| Crystal | Space group | System | Method | Remark | Least vertical distance from the electrons' band to the next, near its edge, in HSE06 [eV] | Least vertical distance from the electrons' band to the next, near its edge, in HSE06, up to 5 eV [eV] |
|---|---|---|---|---|---|---|
| MnNiAc2O6 | #225 | carriers: electrons | hybrid DFT (HSE06) | without spin-orbit coupling | 1.89 | 1.89 |